Simulation summary

1. In₃AlN₂AsP (P1): PET-OMat-S (machine-learned potential) E_f -0.08 eV atom⁻¹
2. TaTiVSnS₈ (P2/m): HSE06+D3(BJ) highest spin moment of any atom 1.825 μB
3. PdFeOTe(101) (P4/nmm), film thickness 10.5 Å: HSE06 (remark: doubtful: it includes the strain energy of another functional's geometry) surface energy 0.37 J m⁻²
4. CoPd₄Al₅(101) (P4/mmm), film thickness 8.7 Å: r2SCAN net magnetization 0.06 μ_B/atom
5. MnGa2S2Se2 (P1): PBEsol highest spin moment of any atom 4.102 μB
6. ScBi₃O₆(010) (P2₁/c), film thickness 12.3 Å: HSE06 (remark: doubtful: the cell may not be fully relaxed) height difference between the highest and lowest nuclei in the film 11.01 Å, shortest nearest-neighbor distance 1.973 Å
7. Pt₈PdAl₂(001) (C2/m), film thickness 11.9 Å: WC WF 4.85 eV
8. Ti₂NbPd₉ (P4/mmm), neutral point defect V(Pd) (site 3 of 4), pure-element reservoirs, 48-atom supercell: r2SCAN+SOC (remark: doubtful: it includes the strain energy of another functional's geometry) ΔEf 2.16 eV
9. WTiMo2S8 (P3m1), Cr substituting for Mo (site 1 of 2), 1 in 6: HISS DOS within ~0.4 eV of EF 0.071 states/eV per atom
10. orthorhombic TiPd martensite(100), film thickness 11.3 Å: EAM (force field) surface energy 1.39 J m⁻²
11. Ba2SnBi2 (Immm): HSE06 (remark: doubtful: it includes the strain energy of another functional's geometry) E_f -0.81 eV atom⁻¹
12. Pd₇AlGe₂(100) (I4/mmm), film thickness 6.0 Å: HSE06 DOS within ~0.2 eV of EF 0.280 states/eV per atom
13. Na₃LiPtO₄ (Cm): OFR2 (remark: doubtful: it includes the strain energy of another functional's geometry) Li₄PtO₄–Na₄PtO₄ mixing energy (I4/m endmembers as reference) 26.06 meV/atom
14. Ba₂Cu₂SSe₂ (P1̄): PBEsol (remark: doubtful: it relaxed to a cell whose proportions differ from the given one's by over 8%) volume per atom 23.7 Å3/atom
15. WSnS2Te2 (Cm): r2SCAN+rVV10 average spacing between adjacent layers 6.423 Å
16. Zr₆PtIn (Pm3̄), point defect W(Zr), 1 of 24 replaced: r2SCAN lattice parameter a 5.509 Å, ⟨dNN⟩ (dopant site, 14-fold coordination) 3.148 Å, ΔV/V (per-atom volumes) -1.313 %
17. LuHOSe(010) (P2₁/m), film thickness 5.8 Å: MACE-MPA-0+D3(BJ) (machine-learned potential) surface energy 0.95 J m⁻²
18. CaPd₂Sn (Pmmn), neutral point defect V(Pd), 32-site supercell: r2SCAN DOS within ~0.4 eV of EF 0.409 states/eV per atom
19. CoTeS₂ (R3̄m), neutral point defect Co(S), 28-site supercell: MS-PBEl DOS within ~0.4 eV of EF 0.348 states/eV per atom
20. kesterite-type Ag₂ZnGeSe₄, point defect Ga(Ge), 1 of 5 replaced: vdW-DF-cx (remark: doubtful: it includes the strain energy of another functional's geometry) substitutional energy -0.44 eV
21. TaPd₂ (Immm), point defect Mg(Pd), 1 of 18 replaced: r2SCAN lattice parameter a 2.851 Å, b lattice parameter 3.893 Å, unit-cell parameter c 8.449 Å, ⟨dNN⟩ (dopant site, 12-fold coordination) 2.823 Å, ΔV/V (per-atom volumes) 0.606 %
22. Ru₃Ir₂NiAl₂ (P4/mmm): SevenNet-0 (machine-learned potential) lowest zone-center optical phonon frequency (negative if imaginary) 52.42 1/cm
23. AgAlSiTe₄ (I4̄): HSE06 calculated largest gap near EF 1.948 eV, calculated highest occupied to lowest unoccupied eigenvalue gap 1.948 eV
24. Ti₂TaZn₆ (P6/mmm): PBEsol lowest zone-center optical phonon frequency (negative if imaginary) 96.88 1/cm
25. VWMoGe₆(100) (Fmm2), film thickness 9.3 Å: MS0 WF 4.30 eV
26. Rh₃Al₄(0001) (R3̄m), film thickness 13.4 Å: SCAN+rVV10 (remark: doubtful: it includes the strain energy of another functional's geometry) surface energy 1.84 J m⁻²
27. Sc₂Mn₂CSi₂ (I4/mmm), neutral point defect C(Si), 35-site supercell: r2SCAN average outward displacement of the defect's nearest neighbors -0.112 Å, maximum host-atom displacement Δr_max 0.220 Å
28. HfZr₃N₂(010) (Amm2), film thickness 11.4 Å: HSE06 calculated bandgap energy 0.00 eV
29. Fe₃Ni₄Ga(100) (I4/mmm), film thickness 8.8 Å: r2SCAN DOS within ~0.2 eV of EF 0.654 states/eV per atom, spin polarisation in the vicinity of the Fermi level -46.67 %, highest spin moment of any atom 3.209 μB
30. Hf₃Si₂ (P4/mbm): HSE06 DOS within ~0.4 eV of EF 0.501 states/eV per atom
31. ZrNb₂MoS₈ (P3m1), neutral point defect V(S) (site 6 of 8), pure-element reservoirs, 36-atom supercell: LDA (remark: doubtful: it includes the strain energy of another functional's geometry) ΔEf 3.44 eV
32. Pd5Ag4 (I4/mmm), neutral Ag-on-Pd antisite (next to 6 Ag and 6 Pd), 27-atom cell, Ag-rich: r2SCAN+rVV10 ΔEf -0.16 eV